wurtzite AlN with Ca on 4.17% of the cation sites and Ta on 2.08% of the cation sites, stress-free, one quasi-random Al45Ca2TaN48 cell
functional: DFT-PBEsol
remark: not checked against measurements
a lattice parameter: 3.149 angstrom
unit-cell dimension along the c axis: 5.013 angstrom

beta-Si3N4 (0001) (clean surface), C atom (bonded to 3 H and N; one of 8 alike) of intact adsorbed Hf(NMe2)4, at a coverage of 0.67/nm²
functional: PBEsol ΔSCF on r2SCAN+rVV10 geometries
remark: its lab check passed, but had no case like this; the surface is metastable, as it has a lower form; partly dissociated, with a bond stretched by over 18%
C 1s core-electron binding energy (CEBE) from the adsorbate-free substrate's vacuum level on a scale anchored to one measured line: 291.23 eV

HF adsorbed on chlorinated α-Al2O3(0001), with 5.1 terminal Cl and 5.1 bridging OH per nm², adsorbed as the whole molecule, 0.73 per square nanometre
functional: ωB97M-V//r2SCAN+rVV10
remark: not checked against measurements
adsorption energy, negative when adsorption is favourable: -0.45 eV

zinc-blende gallium arsenide (F-43m), As_Ga-V_Ga, charge -1, atom: As with 3 Ga at 2.40 to 2.42 Å, 2.2 Å from the defect
functional: r2SCAN ΔSCF
remark: such values missed their lab check; one k-point can split like atoms by about 0.3 eV
change in arsenic 3d binding energy from its perfect-crystal value: -0.93 eV
initial-state component of the arsenic 3d XPS chemical shift, referenced to the defect-free host: -0.92 eV
final-state term of the As 3d CLS (referenced to the defect-free bulk): -0.01 eV

hydrogenated amorphous silicon carbide (a-SiC:H, 42 at.% H, Si40C44H60 cell), one H2O molecule, at one supercell's bottleneck, with a closest H–H contact of 1.77 Å and its centre 1.59 Å from the nearest atom of the empty host
functional: transition-state theory on r2SCAN+rVV10
remark: not checked against measurements; the glass is a bond-switching model; what the saddle joins is unconfirmed; the barrier is only a lower bound for its path; a lower path may be missing; uncertain by an order of magnitude or more; a real film may be far more permeable
log10 of that cell's dilute-gas permeability in mol/(m s Pa) at 200 °C: -19.8
log10 of that cell's dilute-gas permeability in mol/(m s Pa) at 400 °C: -18.3

glassy InGaZnO4, Ga atom (bonded to 4 O; 2.79 Å from the defect) at interstitial H (charge -1; as a hydroxyl; nearest metals Zn at 2.4 Å, Zn at 2.5 Å, Zn at 2.6 Å, In at 2.6 Å and Ga at 2.8 Å)
functional: DFT-r2SCAN
remark: not checked against measurements; a learned potential made the glass; it may ionize in a larger cell; metals trap two of the electrons, and in HSE06 such forms are almost never as stable as charge +1; without the cell's charged background, about 0.2 eV higher per unit of positive charge; with the core hole its sign may differ
initial-state Ga 1s binding energy relative to the average for gallium in the defect-free film: -0.10 eV
initial-state Ga 1s core-level shift (CLS) from the same atom's binding energy in the pristine structure: 0.01 eV

NH2⁻ + MoO2 fragmentation channel in DEA to gaseous MoO2(NH2)
functional: r2SCAN-D4//ωB97X-D3(BJ)
remark: not checked against measurements
thermochemical threshold at 0 K: 3.59 eV

pristine ruthenium (0001) substrate, Ti atom (in ClTi; bonded to Cl, and to 3 Ru of the surface) of the adsorbed product of the step TiCl2* → TiCl* + Cl* (earlier: TiCl4 dissociates at its bond to Cl, then the fragment gives Cl to the face), at a coverage of 0.99/nm²
functional: r2SCAN ΔSCF on r2SCAN+rVV10 geometries
remark: its lab check passed, but had no case like this; its calibration, in a metal, may not carry over; the product may have lower forms; less sure for a transition metal in a compound
Ti 2p3/2 core-electron binding energy (CEBE) from EF on a scale anchored to one measured line: 454.17 eV

gaseous MoO(SiClF2)Cl3
functional: ωB97X-D3(BJ)
molecular dipole moment: 1.24 D

the gas-phase dissociative electron attachment e⁻ + RhHCl → RhCl + H⁻
functional: CCSD(T)//ωB97X-D3(BJ)
remark: not checked against measurements
thermochemical threshold at 0 K: 1.88 eV

gaseous Zr(NH2)2, name: diamidozirconium
functional: CCSD(T)//ωB97X-D3(BJ)
remark: not checked against measurements
VDE (anion): 0.71 eV

amorphous Ga2O3, nearest metal to an H on metal at an O vacancy holding one H (charge +1)
functional: r2SCAN ΔSCF
remark: not checked against measurements; a learned potential made the glass; without the cell's charged background, about 0.2 eV higher per unit of positive charge; some sites include a lasting rearrangement of the glass
average Ga 2p binding energy shift for 12 sites occupied by Ga, with respect to the Ga average in the defect-free film: 0.18 eV
lower end of the range of Ga 2p binding-energy shifts ΔEb at 12 Ga sites (zero at the Ga mean of the film without defects): -0.32 eV
Eb(Ga 2p, highest of 12 Ga sites) − Eb(Ga 2p, defect-free film mean): 0.62 eV
chemical shift of the Ga 2p binding energy with respect to its average in the defect-free film, averaged over the 5 Ga atoms bound to 3 O and 1 H: 0.10 eV
chemical shift of the Ga 2p binding energy with respect to its average in the defect-free film, averaged over the 7 Ga atoms bound to 4 O and 1 H: 0.23 eV

reaction Ti(CH3NCH2)(N(CH3)2)2(Cp)* → Ti(N(CH3)2)2(Cp)* + CH3NCH2* on Si-terminated C49-TiSi2(021) (axes a < c < b)
functional: rev-vdW-DF2
remark: this method puts whole depositions too far uphill
reaction energy with each species adsorbed separately: -0.91 eV

Pd2Si (P-62m), free-standing 0.32 nm thick (11-20) film, 5 atomic layers, unlike faces with the top one Pd-terminated and cut 0.44 Å above the next Pd layer
functional: RPBE on rescaled r2SCAN geometries
remark: this method missed its lab check on elements' work functions
average work function of the top and bottom surfaces: 4.53 eV

monoclinic HfO2(-111) hydroxylated to 2.3 bridged and 2.3 terminal OH groups/nm², C atom (in C5H13O2Si; bonded to 2 H and 2 C) of the adsorbed product of the step O-H* + Si(nPr)(OMe)3 → O-Si(nPr)(OMe)2* + MeOH, at a coverage of 0.76/nm²
functional: PBEsol ΔSCF on r2SCAN+rVV10 geometries
remark: not checked against measurements; the product may have lower forms
core-level C 1s binding-energy shift (relative to C bonded to 2 H and 2 C in gaseous Si(nPr)(OMe)3): -0.89 eV

bare monoclinic-phase ZrO2 (-111) substrate, F atom (bonded to Zr of the surface) of reacted hexafluorobutadiene (split into C4F4 (on O and Zr) and 2 × F (on Zr)), at a coverage of 0.75/nm²
functional: r2SCAN ΔSCF on r2SCAN+rVV10 geometries
remark: its lab check passed, but had no case like this; other products may be lower
F 1s core-electron binding energy (CEBE) from the adsorbate-free substrate's vacuum level on a scale anchored to one measured line: 688.77 eV